Simulation summary

BaPd$_{2}$Sb$_{2}$ [I4/mmm, tetragonal], r2SCAN lattice parameters and atomic positions by PBEsol + Boltzmann transport with a constant mean free path (remark: the same calculation in r2SCAN missed its lab check; without dispersion, so weakly bound layers or chains may lie too far apart) => weak-field ordinary Hall coefficient at 295 K with the magnetic field along the a axis 1.15 ×10⁻¹⁰ m³/C, low-field ordinary Hall coefficient R$_{H}$ at 295 K for B ∥ c -1.04 ×10⁻¹⁰ m³/C, ordinary ⟨R$_{H}$⟩ (295 K, B → 0, orientation average) 0.418 ×10⁻¹⁰ m³/C
short-circuited NbN(110)/Hf$_{0.5}$Zr$_{0.5}$O$_{2}$(001)/NbN(110) capacitor with a ferroelectric Pca2_1 film, 8 cation monolayers, chemically ordered, rocksalt NbN epitaxially strained to the ferroelectric, atomically sharp interfaces, monodomain, P referenced to the Fm-3m fluorite phase by PBEsol on r2SCAN+rVV10 geometries (remark: the same calculation in r2SCAN+rVV10 missed its lab check; includes any change in the interface's bonding) => change in electron Schottky barrier height on polarization reversal (P away from minus toward the electrode) 1.23 eV
(100)-oriented Rh$_{2}$Si surface [Pnma, orthorhombic], outer planes as cut: Rh/Rh/Si/Si at depths of 0.0/0.7/1.1/1.4 Å, axes: 5.5 × 3.9 × 7.4 Å by r2SCAN+rVV10//rev-vdW-DF2 (remark: not checked against measurements) => work function 4.54 eV
cyclo[C(CH(CH3)2)CHCHC(CH3)(O)CHCH] adsorbed on Ru(10-15) by r2SCAN+rVV10//rev-vdW-DF2 (remark: the same calculation in rev-vdW-DF2 missed its lab check) => ΔE$_{f}$ (vs. CH$_{4}$(g), H$_{2}$O(g), H$_{2}$(g)) 7.08 eV